First-principles data

compound & space group & functional & computed band gap [eV] & expt. \\
\hline
SiGe & #156 & DFT-HSE06 & 1.16 & Si0.5Ge0.5 (alloy, amorphous): optical gap = 1.43 eV (film, hydrogenated a-Si,Ge:H, about 50 at.% Ge, magnetron sputtered, Tauc plot) \\